Simulation summary

[r2SCAN+rVV10] CO2 adsorbed on amorphous HfO2 with 6.7 F per nm², coverage 0.84 per nm², intact (remark: one small patch, and a learned potential made the glass; the surface is metastable, as it has a lower form; a bond of the surface opens): shortest O(adsorbate)-Hf(surface) bond length = 2.37 Å, maximum adsorption-induced C–O bond length change = 0.014 Å